HISS predicts that an O vacancy near the interface of SiO2 on Si(001) (model 3) (0.9 Å into the Si from interface 1, total charge 0, reaction: Si-Si + H2 → Si-H + H-Si) (remark: one path at one site in one model; not checked against measurements) has an energy change from the isolated neutral site and gaseous H₂ to the initial state of 0.13 eV, a relative energy of the transition state (zero: separated neutral site and H₂ gas molecule) of 1.70 eV and an EFS − E(site⁰) − E(H₂, gas) of -0.62 eV.
HISS predicts that an ordinary Si-Si bond close to the interface of SiO₂ with Si₀.₇₅Ge₀.₂₅(001) coherently strained to Si (1.5 Å into the Si0.75Ge0.25 from interface 1, total charge 0, reaction: Si-Si + H2 → Si-H + H-Si) (remark: one path at one site in one model; not checked against measurements) has an energy change from the isolated neutral site and gaseous H₂ to the initial state of 1.24 eV, a relative energy of the transition state (zero: separated neutral site and H₂ gas molecule) of 2.48 eV and an EFS − E(site⁰) − E(H₂, gas) of 0.83 eV.
RPBE predicts that an O vacancy near the o-HfO₂(100)/a-SiO₂ interface (5.8 Å into the orthorhombic HfO2 from interface 1, total charge 0, reaction: among the atoms of the O vacancy + H2, a step that breaks Hf-H and forms Hf-H and Hf-H) (remark: one path at one site in one model; the start was held apart, and is no minimum; not checked against measurements) has an energy change from the isolated neutral site and gaseous H₂ to the initial state of -0.01 eV.
HSE06 hybrid DFT gives a regular Si–O bond in the interfacial region of Si₄O₅N₂ on Si(001) (1.3 Å into the Si from interface 2, total charge 0, reaction: Si-O + H2 → Si-H + H-O) (remark: one path at one site in one model; not checked against measurements) an energy change from the isolated neutral site and gaseous H₂ to the initial state of 1.04 eV, a relative energy of the transition state (zero: separated neutral site and H₂ gas molecule) of 2.23 eV and an EFS − E(site⁰) − E(H₂, gas) of 1.09 eV.